Simulation summary

HSE06 gives a gold-for-silicon substitution in 3C-SiC (net spin 3 μB at charge 0 and 2 μB at charge -1) (remark: the spin is unsure; such energies were too low in their lab check) a vertical photoluminescence energy for electron capture at charge 0 of 0.33 eV, an optical ionization energy (vertical) for electron detrapping from charge -1 of 0.83 eV, a photon energy of vertical emission on hole capture at charge -1, if radiative of 1.39 eV and a vertical absorption energy for exciting a valence band electron to the defect at charge 0 of 1.89 eV.

rev-vdW-DF2 gives the band of the Hf-O stretch of OH bonded to Hf (the 3rd highest in wavenumber of 3 such; one mode per cell) at the reacting site after the step O-Hf(C5H5)(OH)2* + H2O → O-Hf(OH)3* + CpH (earlier: HfCp(NMe2)3 binds at O-H and loses NMe2 as HNMe2, then H2O replaces the grafted group's NMe2 with OH, releasing HNMe2 (twice)) on α-cristobalite SiO2(101) surface with 4.9 single silanol groups per nm² (1.6 nm² cell) (remark: not checked against measurements; the product may have lower forms; less sure, as it couples to atoms that were held) an IR intensity per cell from the dynamic dipole normal to the surface of 0.0 km/mol.

HSE06-D3(BJ)//r2SCAN+rVV10 gives the etch step *YF3 + *O + HF(g) + H2O(g) → *YF3-F + *O-H + H2O(g) (HF splitting its H-F bond over YF3 and O, with H2O as the proton's relay) on fluorinated cubic bixbyite Y2O3(111) with F density 9.3 nm⁻² (1.94 nm² cell) (remark: not checked against measurements; the surface has many forms, and lower ones may exist) an E_a (from the adsorbed state) of 0.98 eV, an energy of the transition state with respect to the infinitely separated reactants of -0.44 eV and a ΔE‡_rev (adsorbed products → TS) of 0.55 eV.

HISS gives an H atom in an interstitial position near the boundary between monoclinic ZrO2(001) and amorphous SiO2 (1.5 Å into the amorphous SiO2 from interface 1, bonded to 1 O at charge +1, bonded to 1 Si at charge -1, Fermi level at the VBM of monoclinic ZrO2, against H2 molecules) (remark: one site in one model; includes a wider rearrangement of the stack; not checked against measurements) a formation energy (q = -1) of 5.30 eV.